First-principles data

| crystal | space group | case | theory | remark | result |
|---|---|---|---|---|---|
| aqueous conversion of [Ca(NH2OH)(OH)(H2O)6]⁺ (dodecahedral, singlet, ligand bound by 1 amine N, protonated at O on N) to [Ca(NH2O)(H2O)6]⁺ (capped trigonal prismatic, singlet, ligand bound by 1 O on N) | - | balanced by liquid water; ligand, in any protonation state: hydroxylamine | r2SCAN-D4/SMD//B3LYP-D4 with no outer waters | not checked against measurements | change in standard Gibbs free energy at 25 °C -0.1 kJ/mol |
| θ-Al2O3 | C2/m | Be migration by the vacancy mechanism, path: the lowest for long-range travel along one line, on Al's site, paired with a vacancy of Al, charge -4 | hybrid DFT (HSE06) | the pair may not be bound; not checked against measurements | migration energy 2.30 eV |
| Si | - | C-Na pair (C_Si–Naᵢ), net spin 0 μB at charge +1 and 1 μB at charge 0 | DFT (r2SCAN) | a lower electronic state was found; one charge is never the lowest (negative U); the pair isn't bound at some charges; one vibration describes it poorly; such values missed their lab check | mean number of phonons emitted (Huang–Rhys factor) on relaxing in charge state +1 from the charge 0 geometry 23; accepting-mode phonon energy ħΩ for charge state +1, along the +1/0 configuration coordinate 39 meV; accepting-mode phonon energy ħΩ for charge state 0, along the +1/0 configuration coordinate 18 meV |
| one additional S atom incorporated in an amorphous Ti₃₅Al₁₅N₅₀ matrix | - | in one cell, at the highest saddle of the easiest endless path, with nearby atoms N 1.69, Ti 2.28, Ti 2.31, Ti 2.40 Å away, without zero-point energy | PBEsol on rescaled r2SCAN geometries | not checked against measurements; a most stable site has a host atom moved to another place, and a lower one may have been missed; an unconverged hop may be higher; for H in metallic glasses such barriers are mostly above the measured ones; a learned potential made the glass | energy barrier to diffusion E_diff 4.68 eV |
| titanium silicide (TiSi) | Pnma, No. 62 | interstitial Br diffusion, at rest Br takes a site of Si and pushes that atom out | r2SCAN+rVV10 on rescaled r2SCAN geometries | not checked against measurements; the lowest interstitial has a host atom off its site, which may take a high barrier to reach; in the undisturbed crystal it would dissolve less, bind to vacancies more strongly and perhaps move faster; the small cell strains the interstitial, raising its energy; the small cell strains the saddle, raising its energy; reaching this path from the most stable site may cost more | migration energy for three-dimensional diffusion excluding zero-point energy 1.80 eV; ZPE-corrected 3D migration barrier (ZPE from r2SCAN) 1.79 eV |
| pristine AlN(10-10) | - | surface N atom (bonded to 3 Al, and to Al of the adsorbate; 0.1 Å above the adsorbate-free surface's top heavy atom) beside reacted AlMe2(OiPr) (split into C4H10AlO (on Al and N) and CH3 (on Al)), coverage 0.59 per nm² | HSE06 ΔSCF on r2SCAN+rVV10 geometries | its lab check passed, but had no case like this; other products may be lower | N 1s BE (vs. E_vac of the adsorbate-free surface, one-point calibration to experiment) 401.58 eV; N 1s binding energy shift relative to the substrate peak 0.46 eV |
| bilayer of WSiGeN4 (N-Si-N-W-N-Ge-N from the bottom) on WSi2N4 in AbBcBbA BcCaCcB stacking | - | sites lettered from the bottom, anions in capitals, strained to a common lattice | optB86b-vdW | not checked against measurements | interlayer gap Δz between the interfacial atomic planes 2.990 angstrom; change in electrostatic potential from the bottom vacuum to the top vacuum -388.3 mV; interlayer shear mode of rigid layers 14.8 cm-1; interlayer breathing mode frequency in the rigid-layer approximation 26.6 cm-1 |
| F/Ge(110) at a coverage of one F on every top-layer Ge atom | - | etch step (*Ge)GeF3 + *Ge-F → *Ge + *Ge + GeF4(g) (GeF4 leaving, with a neighbour's F; once the site has reacted with 2 F2), 1.36 nm² cell | HSE06-D3(BJ)//r2SCAN+rVV10 | its k-points omit Γ, so the gap may be too wide | calculated Eg of the thin slab before reaction, surface states included 2.37 eV; HOMO level of the slab before the etch step (E_vac = 0) -7.99 eV; E_LUMO (slab, before reaction, vs. vacuum) -5.62 eV; calculated Eg of the thin slab at the TS, surface states included 1.72 eV |
| cubic BN | - | Be-vacancy pair (Be_B–V_N), charge +1, spin 1/2, about C3v symmetry, nucleus: B with 4 N at 1.55 to 1.57 Å, 2.57 Å from the atom with the most spin, mean of 3 alike, the higher in isotropic coupling's size of 2 such | PBEsol on HSE06 geometries | the sign means little, as η is near 1 | CQ(¹¹B) 0.25 MHz |
| Ge-alloyed polar Pca2₁ Hf₀.₇₅Zr₀.₂₅O₂ with Ge on 6.25% of cation sites | - | stress-free, one quasi-random Hf23Zr7Ge2O64 cell, uniform polarization reversal with the polar and spacer layers swapping roles | r2SCAN+rVV10 | another path to the same state is lower | cell volume per cation at the saddle point 34.95 Å3; calculated bandgap (at the transition state) 4.78 eV |
| Σ3 (11-1)/(-1-15)[1-10] asymmetric tilt grain boundary in fcc Cu | - | pulled along its normal at 0 K with the lateral lattice held, 39-site bicrystal 2.5 Å across at its narrowest with boundaries 14 Å apart | DFT (r2SCAN) | not checked against measurements | change in the ideal tensile strength from the weaker perfect grain's (that being pulled the same way in its smallest cell) -29.5 % |
| amorphous Ga-Zn oxide (Ga:Zn = 1:1) | - | O atom (bonded to 2 Ga and 1 Zn at 1.84 to 1.94 Å), defect-free, quenched sample 8 | r2SCAN with semicore states | such values missed their lab check; a learned potential made the glass | ¹⁷O quadrupole coupling C_Q (eQV_zz/h) 5.48 MHz |